Computed values

When strontium tin oxide (Imma) (+2.4% strain applied along the [010] axis) is calculated with DFT (PBEsol), the CBM effective mass is 0.35 m0.

We ran DFT (r2SCAN) on Cd2Be5S7 (R3m) and found that its hole effective mass (harmonic mean over directions) is 0.779 m0.